Computed values

CH3O adlayer/HfSi(210) (Si-terminated, b < c < a), 1.07 nm² of surface per periodic cell by rev-vdW-DF2 (remark: not checked against measurements; the surface itself rearranges; lies above a mixture of thinner and denser layers in rev-vdW-DF2; may be far too high, as forms that rebuild the surface were set aside) => mean formation energy per adsorbate (13.1 per nm², against CH4(g), H2O(g) and H2(g)) 0.78 eV
a-InGaZnO (In:Ga:Zn = 5:1:3), O atom (neighbours Ga at 1.82 Å (which has 4 O), In at 2.08 Å (5 O), In at 2.18 Å (6 O)), defect-free quenched configuration #3, spectral broadening 1 eV, measured ZnO peak used as the energy calibration standard by r2SCAN with half a core hole (remark: not checked against measurements; a learned potential made the glass) => peak cross-section of the O K-edge absorption (1st of 5 peaks) 1.01 Mb, peak cross-section of the O K-edge absorption (2nd of 5 peaks) 0.77 Mb, peak cross-section of the O K-edge absorption (3rd of 5 peaks) 0.77 Mb, peak cross-section of the O K-edge absorption (4th of 5 peaks) 0.71 Mb, peak cross-section of the O K-edge absorption (5th of 5 peaks) 0.59 Mb